Calculated properties

| Formula | Space group | Theory | Result | experiment |
|---|---|---|---|---|
| I4BrCl | P1 | PBEsol+D3(BJ) | volume 34.8 Å³ per atom | - |
| orthorhombic CuPtSbS$_2$ | Cmc2$_1$, No. 36 | DFT (PBEsol) | energy of formation -0.42 eV per atom | - |
| Te | Pm-3m | DFT (PBEsol) | lattice constant a 3.152 Å; density 6.764 g/cm³; mean distance to the nearest neighbour 3.152 Å; shortest distance from Te to its first shell of neighbours 3.152 Å; longest distance from Te to its first shell of neighbours 3.152 Å | Te (hexagonal, P3121): density 6237 kg/m³ (298 K) |
| monoclinic MgGe$_4$Se$_5$ | C2/m, No. 12 | SevenNet-l3i5 (machine-learned potential) | lowest optical phonon at the zone centre (negative if imaginary) -67.45 cm⁻¹ | - |